DFT results

CaCu2Al2 (space group P4/nmm) was studied in DFT-r2SCAN, where its 3d-projected local density of states at the Fermi level per eV per calcium atom equals 0.49, its 3d-projected local density of states at the Fermi level per eV per copper atom equals 0.10 and its 3p-projected local density of states at the Fermi level per eV per aluminum atom equals 0.57.
Ni6Sn2P (space group P-62m) was studied in DFT-r2SCAN, where its 3d-projected local density of states at the Fermi level per eV per nickel atom equals 0.23, its 5s-projected local density of states at the Fermi level per eV per tin atom equals 0.040, its 5p-projected local density of states at the Fermi level per eV per tin atom equals 0.17 and its 3p-projected local density of states at the Fermi level per eV per phosphorus atom equals 0.16.
Ca4PdGe (space group C2/c) was studied in DFT-r2SCAN, where its 3d-projected local density of states at the Fermi level per eV per calcium atom equals 0.35, its 4d-projected local density of states at the Fermi level per eV per palladium atom equals 0.095, its 4s-projected local density of states at the Fermi level per eV per germanium atom equals 0.017 and its 4p-projected local density of states at the Fermi level per eV per germanium atom equals 0.34.
SrCaCuAs2 (space group Cmc2_1) was studied in DFT-r2SCAN, where its 4d-projected local density of states at the Fermi level per eV per strontium atom equals 0.31, its 3d-projected local density of states at the Fermi level per eV per calcium atom equals 0.19, its 3d-projected local density of states at the Fermi level per eV per copper atom equals 0.49, its 4s-projected local density of states at the Fermi level per eV per arsenic atom equals 0.012 and its 4p-projected local density of states at the Fermi level per eV per arsenic atom equals 0.84.
TaNb3Ga2 (space group Cmmm) was studied in DFT-r2SCAN, where its 5d-projected local density of states at the Fermi level per eV per tantalum atom equals 0.48, its 4d-projected local density of states at the Fermi level per eV per niobium atom equals 0.71, its 4s-projected local density of states at the Fermi level per eV per gallium atom equals 0.016 and its 4p-projected local density of states at the Fermi level per eV per gallium atom equals 0.15.
Au2In3Ga (space group P-4m2) was studied in DFT-r2SCAN, where its 5d-projected local density of states at the Fermi level per eV per gold atom equals 0.065, its 5s-projected local density of states at the Fermi level per eV per indium atom equals 0.076, its 5p-projected local density of states at the Fermi level per eV per indium atom equals 0.29, its 4s-projected local density of states at the Fermi level per eV per gallium atom equals 0.089 and its 4p-projected local density of states at the Fermi level per eV per gallium atom equals 0.33.
V2Mn12P7 (space group P-6) was studied in DFT-r2SCAN, where its 3d-projected local density of states at the Fermi level per eV per vanadium atom equals 0.72, its 3d-projected local density of states at the Fermi level per eV per manganese atom equals 0.38 and its 3p-projected local density of states at the Fermi level per eV per phosphorus atom equals 0.057.
V5CoRu6 (space group Cmmm) was studied in DFT-r2SCAN, where its 3d-projected local density of states at the Fermi level per eV per vanadium atom equals 0.98, its 3d-projected local density of states at the Fermi level per eV per cobalt atom equals 0.89 and its 4d-projected local density of states at the Fermi level per eV per ruthenium atom equals 0.43.
Within DFT-r2SCAN, ScRuIrSn (space group F-43m) is found to have a 3d-projected local density of states at the Fermi level per eV per scandium atom of 0.034, a 4d-projected local density of states at the Fermi level per eV per ruthenium atom of 0.18, a 5d-projected local density of states at the Fermi level per eV per iridium atom of 0.12, a 5s-projected local density of states at the Fermi level per eV per tin atom of 0.00 and a 5p-projected local density of states at the Fermi level per eV per tin atom of 0.019.
LaPd5Sb2 (space group Immm) was studied in DFT-r2SCAN, where its 5d-projected local density of states at the Fermi level per eV per lanthanum atom equals 0.64, its 4f-projected local density of states at the Fermi level per eV per lanthanum atom equals 0.098, its 4d-projected local density of states at the Fermi level per eV per palladium atom equals 0.39, its 5s-projected local density of states at the Fermi level per eV per antimony atom equals 0.050 and its 5p-projected local density of states at the Fermi level per eV per antimony atom equals 0.62.
Within DFT-r2SCAN, Mo3CoPtN (space group P213) is found to have a 4d-projected local density of states at the Fermi level per eV per molybdenum atom of 0.75, a 3d-projected local density of states at the Fermi level per eV per cobalt atom of 1.25, a 5d-projected local density of states at the Fermi level per eV per platinum atom of 0.39 and a 2p-projected local density of states at the Fermi level per eV per nitrogen atom of 0.14.
La12Fe3In2 (space group I4/mmm) was studied in DFT-r2SCAN, where its 5d-projected local density of states at the Fermi level per eV per lanthanum atom equals 0.83, its 4f-projected local density of states at the Fermi level per eV per lanthanum atom equals 0.087, its 3d-projected local density of states at the Fermi level per eV per iron atom equals 0.48, its 5s-projected local density of states at the Fermi level per eV per indium atom equals 0.020 and its 5p-projected local density of states at the Fermi level per eV per indium atom equals 0.47.
Within DFT-r2SCAN, Sr2EuTl3 (space group P4/mmm) is found to have a 4d-projected local density of states at the Fermi level per eV per strontium atom of 0.34, a 5d-projected local density of states at the Fermi level per eV per europium atom of 0.46, a 4f-projected local density of states at the Fermi level per eV per europium atom of 0.45, a 6s-projected local density of states at the Fermi level per eV per thallium atom of 0.044 and a 6p-projected local density of states at the Fermi level per eV per thallium atom of 0.55.
La3Co4Si4 (space group I-43m) was studied in DFT-r2SCAN, where its 5d-projected local density of states at the Fermi level per eV per lanthanum atom equals 0.41, its 4f-projected local density of states at the Fermi level per eV per lanthanum atom equals 0.070, its 3d-projected local density of states at the Fermi level per eV per cobalt atom equals 0.50 and its 3p-projected local density of states at the Fermi level per eV per silicon atom equals 0.21.
EuPd(IO3)4 (space group P1) was studied in DFT-r2SCAN, where its 5d-projected local density of states at the Fermi level per eV per europium atom equals 0.027, its 4f-projected local density of states at the Fermi level per eV per europium atom equals 4.34, its 4d-projected local density of states at the Fermi level per eV per palladium atom equals 1.37, its 5p-projected local density of states at the Fermi level per eV per iodine atom equals 0.097 and its 2p-projected local density of states at the Fermi level per eV per oxygen atom equals 0.082.
Within DFT-r2SCAN, LaAsO (space group P21/m) is found to have a 5d-projected local density of states at the Fermi level per eV per lanthanum atom of 0.058, a 4f-projected local density of states at the Fermi level per eV per lanthanum atom of 0.023, a 4s-projected local density of states at the Fermi level per eV per arsenic atom of 0.022, a 4p-projected local density of states at the Fermi level per eV per arsenic atom of 0.28 and a 2p-projected local density of states at the Fermi level per eV per oxygen atom of 0.018.
Within DFT-r2SCAN, Y3Co4Ga2 (space group C2/m) is found to have a 4d-projected local density of states at the Fermi level per eV per yttrium atom of 0.61, a 3d-projected local density of states at the Fermi level per eV per cobalt atom of 0.51, a 4s-projected local density of states at the Fermi level per eV per gallium atom of 0.021 and a 4p-projected local density of states at the Fermi level per eV per gallium atom of 0.27.
Within DFT-r2SCAN, Ca2Ru5Ga9 (space group I4/mmm) is found to have a 3d-projected local density of states at the Fermi level per eV per calcium atom of 0.24, a 4d-projected local density of states at the Fermi level per eV per ruthenium atom of 0.37, a 4s-projected local density of states at the Fermi level per eV per gallium atom of 0.014 and a 4p-projected local density of states at the Fermi level per eV per gallium atom of 0.16.
VPd9Sn2 (space group P4/mmm) was studied in DFT-r2SCAN, where its 3d-projected local density of states at the Fermi level per eV per vanadium atom equals 1.01, its 4d-projected local density of states at the Fermi level per eV per palladium atom equals 0.16, its 5s-projected local density of states at the Fermi level per eV per tin atom equals 0.034 and its 5p-projected local density of states at the Fermi level per eV per tin atom equals 0.26.
Ba6RhPt2 (space group Pnnm) was studied in DFT-r2SCAN, where its 5d-projected local density of states at the Fermi level per eV per barium atom equals 0.58, its 4d-projected local density of states at the Fermi level per eV per rhodium atom equals 0.098 and its 5d-projected local density of states at the Fermi level per eV per platinum atom equals 0.039.
ZrRhIrIn (space group F-43m) was studied in DFT-r2SCAN, where its 4d-projected local density of states at the Fermi level per eV per zirconium atom equals 0.45, its 4d-projected local density of states at the Fermi level per eV per rhodium atom equals 1.09, its 5d-projected local density of states at the Fermi level per eV per iridium atom equals 0.67, its 5s-projected local density of states at the Fermi level per eV per indium atom equals 0.035 and its 5p-projected local density of states at the Fermi level per eV per indium atom equals 0.28.
Within DFT-r2SCAN, Ag3GaBr2F6 (space group C2/m) is found to have a 4d-projected local density of states at the Fermi level per eV per silver atom of 0.53, a 4s-projected local density of states at the Fermi level per eV per gallium atom of 0.002, a 4p-projected local density of states at the Fermi level per eV per gallium atom of 0.005, a 4p-projected local density of states at the Fermi level per eV per bromine atom of 0.86 and a 2p-projected local density of states at the Fermi level per eV per fluorine atom of 0.093.
Ag9Au4Zn11 (space group Cmmm) was studied in DFT-r2SCAN, where its 4d-projected local density of states at the Fermi level per eV per silver atom equals 0.034, its 5d-projected local density of states at the Fermi level per eV per gold atom equals 0.055 and its 3d-projected local density of states at the Fermi level per eV per zinc atom equals 0.005.
ScPuSe2 (space group R-3m) was studied in DFT-r2SCAN, where its 3d-projected local density of states at the Fermi level per eV per scandium atom equals 0.85, its 6d-projected local density of states at the Fermi level per eV per plutonium atom equals 0.24, its 5f-projected local density of states at the Fermi level per eV per plutonium atom equals 2.39 and its 4p-projected local density of states at the Fermi level per eV per selenium atom equals 0.076.
Within DFT-r2SCAN, YSc2SnN (space group P4/mmm) is found to have a 4d-projected local density of states at the Fermi level per eV per yttrium atom of 0.81, a 3d-projected local density of states at the Fermi level per eV per scandium atom of 1.07, a 5s-projected local density of states at the Fermi level per eV per tin atom of 0.013, a 5p-projected local density of states at the Fermi level per eV per tin atom of 0.14 and a 2p-projected local density of states at the Fermi level per eV per nitrogen atom of 0.077.
Zr4CN (space group I4_1md) was studied in DFT-r2SCAN, where its 4d-projected local density of states at the Fermi level per eV per zirconium atom equals 0.77, its 2p-projected local density of states at the Fermi level per eV per carbon atom equals 0.13 and its 2p-projected local density of states at the Fermi level per eV per nitrogen atom equals 0.076.
Within DFT-r2SCAN, La2RhZn3Ge4 (space group P-4m2) is found to have a 5d-projected local density of states at the Fermi level per eV per lanthanum atom of 0.62, a 4f-projected local density of states at the Fermi level per eV per lanthanum atom of 0.13, a 4d-projected local density of states at the Fermi level per eV per rhodium atom of 0.82, a 3d-projected local density of states at the Fermi level per eV per zinc atom of 0.016, a 4s-projected local density of states at the Fermi level per eV per germanium atom of 0.047 and a 4p-projected local density of states at the Fermi level per eV per germanium atom of 0.37.
Within r2SCAN+rVV10, Bi3AmS6 (space group P21/m) is found to have a 6s-projected local density of states at the Fermi level per eV per bismuth atom of 0.010, a 6p-projected local density of states at the Fermi level per eV per bismuth atom of 0.018, a 6d-projected local density of states at the Fermi level per eV per americium atom of 0.056, a 5f-projected local density of states at the Fermi level per eV per americium atom of 2.02 and a 3p-projected local density of states at the Fermi level per eV per sulfur atom of 0.099.
NbV2W3Mo6 (space group Cmmm) was studied in DFT-r2SCAN, where its 4d-projected local density of states at the Fermi level per eV per niobium atom equals 0.30, its 3d-projected local density of states at the Fermi level per eV per vanadium atom equals 0.51, its 5d-projected local density of states at the Fermi level per eV per tungsten atom equals 0.27 and its 4d-projected local density of states at the Fermi level per eV per molybdenum atom equals 0.33.
Within DFT-r2SCAN, Ti2Ta4C3S3 (space group C2/c) is found to have a 3d-projected local density of states at the Fermi level per eV per titanium atom of 0.64, a 5d-projected local density of states at the Fermi level per eV per tantalum atom of 0.42, a 2p-projected local density of states at the Fermi level per eV per carbon atom of 0.058 and a 3p-projected local density of states at the Fermi level per eV per sulfur atom of 0.089.
Within DFT-r2SCAN, RhPdPt4 (space group Fddd) is found to have a 4d-projected local density of states at the Fermi level per eV per rhodium atom of 1.74, a 4d-projected local density of states at the Fermi level per eV per palladium atom of 1.19 and a 5d-projected local density of states at the Fermi level per eV per platinum atom of 1.31.
inverse Heusler Mn2CoSi was studied in DFT-r2SCAN, where its 3d-projected local density of states at the Fermi level per eV per manganese atom equals 0.70, its 3d-projected local density of states at the Fermi level per eV per cobalt atom equals 0.18 and its 3p-projected local density of states at the Fermi level per eV per silicon atom equals 0.13.